compound & case & functional & remark & nuclear quadrupole coupling constant C_Q of ¹⁷O [MHz] \\
\hline
amorphous-phase InGaZnO4 & O atom (bonded to 3 In at 2.02 to 2.21 Å), defect-free, quenched sample 4 & HSE06 on r2SCAN geometries & such values missed their lab check; a learned potential made the glass & 5.57 \\